Computed values

CsP7 (Pbcm) by r2SCAN + spin-orbit coupling → r2SCAN E$_g$ w/ SOC 1.42 eV